First-principles data

Compound  Space group  Case  Theory  Calculated band gap [eV]  experiment
ordered Ga0.25Al0.75As0.25Sb0.75 (11-20) surface  P3m1  4.3 Å thick  HSE06  2.2  -
TaSe2  Cmcm  -  r2SCAN+D3(BJ)  0.0  TaSe2 (phase not stated): band gap 0 eV (a metal, no gap)
Pd2P (010) surface  Cmc21  8.3 Å thick  HSE06  0.0  -
Sc2Se  -  (100) thin film, approx. thickness 7 Å, In instead of the outermost Sc  HSEsol  0.0  -
YSc2N3 (100) surface  Pmmn  9.7 Å thick  HISS  2.0  -
BeZnTe2  P3m1  (11-20) surface, 8.2 Å film  HLE17  2.9  -
Hf3Pt2Se10  C2/m  -  N12-SX  1.3  -
HfPtNiIn  -  (110) thin film, with a thickness of about 9 Å  r²SCAN  0.0  -
Co4InSn4Pb3  Amm2  -  GGA-PBEsol  0.0  -
TiNb2C2  C2/c  (110) surface, 13.3 Å film  HSE06  0.0  -
Sn2Si5C  Cm  (010) surface, 3.9 Å film  LDA  0.4  -
MnAu5Cu6  Immm  -  GGA-PBEsol  0.0  -